Fe<sub>5</sub>Co<sub>4</sub> (space group I4/mmm), (110) surface plane, 5.9 Å thick layer | MACE-MPA-0 (machine-learned potential) | γ<sub>surf</sub>: 2.3 J/m^2
InGa<sub>2</sub>B<sub>2</sub>Sb<sub>5</sub> (space group R3m), (11-20) surface plane, 6.1 Å thick layer | LDA (remark: doubtful: it includes the strain energy of another functional's geometry) | γ<sub>surf</sub>: 0.5 J/m^2
Rb<sub>2</sub>SrSnTe<sub>4</sub> (space group I-42m), (001) surface plane, 15.9 Å thick layer | SevenNet-0 (machine-learned potential) | γ<sub>surf</sub>: 0.3 J/m^2
NiAs-type ScTe, (11-20) surface plane, 18.2 Å thick layer | MACE-MPA-0 (machine-learned potential) | γ<sub>surf</sub>: 0.7 J/m^2
Ru<sub>3</sub>RhAl<sub>4</sub> (space group I4/mmm), (100) surface plane, 4.2 Å thick layer | r2SCAN+D3(BJ) | γ<sub>surf</sub>: 2.9 J/m^2
Fe<sub>2</sub>Ni<sub>5</sub> (space group C2/m), (100) surface plane, 10.0 Å thick layer | PBEsol | γ<sub>surf</sub>: 2.6 J/m^2
SrPtGa<sub>3</sub> (space group Cmcm), (100) surface plane, 6.3 Å thick layer | HSEsol (remark: doubtful: it includes the strain energy of another functional's geometry) | γ<sub>surf</sub>: 1.2 J/m^2
Ti<sub>3</sub>Rh (space group Cmcm), (001) surface plane, 8.8 Å thick layer | HSE06 (remark: doubtful: it includes the strain energy of another functional's geometry) | γ<sub>surf</sub>: 2.3 J/m^2
Hf<sub>5</sub>CN<sub>4</sub> (space group C2/m), (100) surface plane, 9.2 Å thick layer | MACE-MPA-0 (machine-learned potential) | γ<sub>surf</sub>: 2.5 J/m^2
LaPtBi (space group P6<sub>3</sub>mc), (11-20) surface plane, 7.1 Å thick layer | r2SCAN+SOC (remark: doubtful: it includes the strain energy of another functional's geometry) | γ<sub>surf</sub>: 1.0 J/m^2
BaSrIn (space group F-43m), (110) surface plane, 14.4 Å thick layer | r2SCAN+SOC (remark: doubtful: it includes the strain energy of another functional's geometry) | γ<sub>surf</sub>: 0.4 J/m^2
La<sub>2</sub>PdAs (space group Cmcm), (001) surface plane, 4.4 Å thick layer | r2SCAN | γ<sub>surf</sub>: 1.0 J/m^2
YHOS (space group P2<sub>1</sub>/m), (010) surface plane, 9.7 Å thick layer | r2SCAN | γ<sub>surf</sub>: 0.8 J/m^2
scheelite-type CaWO<sub>4</sub>, (101) surface plane, 4.7 Å thick layer | vdW-DF-C09 (remark: doubtful: it includes the strain energy of another functional's geometry) | γ<sub>surf</sub>: 0.8 J/m^2
CrPdAs (space group P-62m), (10-10) surface plane, 11.2 Å thick layer | PBEsol | γ<sub>surf</sub>: 1.3 J/m^2
BaAu<sub>2</sub>Si (space group I4<sub>1</sub>/amd), (110) surface plane, 5.6 Å thick layer | SevenNet-0 (machine-learned potential) | γ<sub>surf</sub>: 0.5 J/m^2